Simulation summary

formula & space group & case & method & remark & result & measured \\
\hline
Mn2O3 & R-3 & - & SevenNet-l3i5 (machine-learned potential) & - & min. optical phonon freq. at Γ (imag. as negative) 53.95 cm-1 & - \\
ZrSe$_2$ & - & 2D slab & hybrid DFT (HSE06) & - & EA 4.90 eV & - \\
YNiGe$_2$ & Cmcm, orthorhombic & biaxially strained by +3% in the (010) plane, cell otherwise fixed & DFT (r2SCAN) & - & calculated band-gap energy 0.00 eV & - \\
NbCl$_5$ & P6$_3$/mmc, hexagonal & - & r2SCAN+D3(BJ) & - & heat of formation -1.50 eV/atom & NbCl5 (monoclinic, C2/m): formation enthalpy = -797.5 kJ/mol (298 K) \\
ZrNbC & P$\bar{3}$m1, trigonal & at 5 GPa & DFT (r2SCAN) & - & volumetric change -2.787 % & - \\
AmOBr & - & sheet, +1.5% biaxial strain in its plane & DFT (PBEsol) & without LO-TO splitting & highest-frequency Γ mode without LO–TO splitting 453 cm-1 & - \\
Pd$_3$Ta$_2$S$_8$ & P$\bar{3}$m1, trigonal & - & PET-OMat-S+D3(BJ) (machine-learned potential) & without LO-TO splitting & highest-frequency Γ mode without LO–TO splitting 467 cm-1 & - \\
Pb7SSe5Te & R3m & - & PET-OMat-S (machine-learned potential) & - & average volume per atom 30.3 Å³/atom & - \\